DFT results

crystal; system; theory; remark; result
SiO2(101) (α-cristobalite, single SiOH: 4.9 nm⁻²); "C atom (in a molecule with no bond to the surface; bonded to 3 F and C; one of 2 alike) of intact adsorbed hexafluoroacetylacetone (enol), adsorbed at an areal density of 0.61/nm²"; r2SCAN ΔSCF on r2SCAN+rVV10 geometries; not checked against measurements; "ΔE_B(C 1s) relative to the free Hhfac molecule's C bonded to 3 F and C (non-H neighbours at 1.32, 1.34, 1.35 and 1.54 Å) 0.02 eV; initial-state part of the C 1s shift (relative to C bonded to 3 F and C in gaseous Hhfac, 1.32, 1.34, 1.35 and 1.54 Å from its heavy neighbours) 0.62 eV; final-state (screening) part of the C 1s shift (relative to C bonded to 3 F and C in gaseous Hhfac, 1.32, 1.34, 1.35 and 1.54 Å from its heavy neighbours) -0.60 eV"
gaseous iPr-fmd; name: the neutral radical of the N,N'-diisopropylformamidinato ligand; ωB97X-D3(BJ); -; "Hirshfeld q_min(CH3) 0.01 e; highest q_Hirshfeld among the CH3 groups 0.02 e; Hirshfeld q_min(CH) 0.04 e; highest q_Hirshfeld among the CH groups 0.11 e; partial charge per N atom (Hirshfeld) -0.14 e; lowest integrated Hirshfeld spin density on a single CH3 group 0.01"